DFT results

[PBE] AgBaYTe₃ (Cmcm): net moment = 0.0 μB/atom
[r2SCAN] GaRuO4 (Cmmm): net moment = 0.0 μB/atom
[r2SCAN] KRu₂O₅(OH) (Cc): net moment = 0.0 μB/atom
[HSEsol] CdAlGeN₃ (P2₁): net moment = 0.0 μB/atom
[r2SCAN+rVV10] ordered Cs₀.₂Li₀.₈Cl (Cmc2₁): net moment = 0.0 μB/atom
[r2SCAN] NaLiPt2Zn4 (P4/mmm): net moment = 0.0 μB/atom
[r2SCAN] LaMgSi (Pnma): net moment = 0.0 μB/atom
[r2SCAN] MgZrSi (P4/nmm): net moment = 0.0 μB/atom
[r2SCAN] β-Ge3N4 (P63/m): net moment = 0.0 μB/atom
[HSE06] orthorhombic LaTaO₄: net moment = 0.0 μB/atom
[PBE] KBH₄ (P4₂/nmc): net moment = 0.0 μB/atom
[r2SCAN+rVV10] La₂I₃ (P3̄m1) (remark: the magnetic order is undecided): net moment = 0.0 μB/atom
[HSE06] La₃LuO₄Cl₄ (P4mm): net moment = 0.0 μB/atom
[r2SCAN+D4] ScZr₃Cl₄ (C2/m): net moment = 0.0 μB/atom
[r2SCAN] Heusler LuPd₂In (Fm3̄m): net moment = 0.0 μB/atom
[r2SCAN] MgInGaTe₄ (R3m): net moment = 0.0 μB/atom
[HSE06] Cs₃TaS₄ (I4̄3m): net moment = 0.0 μB/atom
[r2SCAN] MgZr2Nb5 (P4/mmm): net moment = 0.0 μB/atom
[r2SCAN+rVV10] Ac₃SbSe₃ (C2): net moment = 0.0 μB/atom
[PBE] ordered CsCaBr₁.₇₅Cl₁.₂₅ (Pm): net moment = 0.0 μB/atom
[LDA] Be₃Al₂Si₅C₈ (R3m): net moment = 0.0 μB/atom
[r2SCAN] NaGa₂H₇ (P2₁): net moment = 0.0 μB/atom
[r2SCAN+rVV10] half-Heusler TaFeSb: net moment = 0.0 μB/atom
[r2SCAN] GdPd₃H (P4mm) (remark: the magnetic order is undecided): net moment = 0.0 μB/atom